Computed values

At the r2SCAN level, a Ga atom (bonded to 4 O; 3.48 Å from the defect) at an O vacancy (charge 0; the missing O was bonded to 3 Ga; nearest metals Ga at 1.6 Å, Ga at 1.7 Å, Ga at 1.8 Å, Ga at 3.2 Å and Ga at 3.4 Å) in Ga₂O₃ in the amorphous state (remark: such values missed their lab check; a learned potential made the glass) shows a C_Q (e²qQ/h) of ⁷¹Ga of -14.1 MHz and a quadrupolar asymmetry parameter η_Q of 0.80.
According to LAK on r2SCAN geometries, a Ga atom (bonded to 4 O; to 5 O without the defect; 2.28 Å from the defect) at interstitial H (charge +1; as a hydroxyl; nearest metals Ga at 2.3 Å, Ga at 2.6 Å, Ga at 2.8 Å, Ga at 2.8 Å and Ga at 2.8 Å) in amorphous In-Ga mixed oxide with a molar In-to-Ga ratio of 1:5 (remark: such values missed their lab check; a learned potential made the glass) has a C_Q (e²qQ/h) of ⁷¹Ga of 18.0 MHz.
According to HSE06 on r2SCAN geometries, a Ga atom (neighbours O at 1.85, 1.85 and 1.89 Å; H at 1.55 Å; nearest metal Ga at 3.00 Å; 1.55 Å from the defect) at interstitial H (charge -1; as H on metal; nearest metals Ga at 1.5 Å, In at 2.7 Å, Ga at 2.8 Å, Ga at 3.5 Å and Ga at 3.6 Å) in amorphous In-Ga mixed oxide with a molar In-to-Ga ratio of 1:2 (remark: such values missed their lab check; a learned potential made the glass; usually not the lowest form at this charge; includes a lasting rearrangement of the glass; the sign means little, as η is near 1) has a C_Q (e²qQ/h) of ⁷¹Ga of -24.8 MHz and a quadrupolar asymmetry parameter η_Q of 0.96.
At the r2SCAN level, a Ga atom (bonded to 4 O at 1.81 to 1.88 Å) (the highest in coupling of 4 such) in amorphous Ga-Zn mixed oxide with a molar Ga-to-Zn ratio of 5:1 (defect-free, melt-quenched sample 6) (remark: such values missed their lab check; a learned potential made the glass) shows a C_Q (e²qQ/h) of ⁷¹Ga of 24.5 MHz and a quadrupolar asymmetry parameter η_Q of 0.23.
At the HSE06 on r2SCAN geometries level, a Ga atom (bonded to 4 O and 1 H; to 5 O without the defect; 1.95 Å from the defect) at an O vacancy holding one H (charge +1; as H on metal; the missing O was bonded to 3 Ga; nearest metals Ga at 1.7 Å, Ga at 2.1 Å, Ga at 3.0 Å, Ga at 3.0 Å and Zn at 3.1 Å) in amorphous Ga-Zn mixed oxide with a molar Ga-to-Zn ratio of 2:1 (remark: such values missed their lab check; a learned potential made the glass) shows a C_Q (e²qQ/h) of ⁷¹Ga of 31.5 MHz.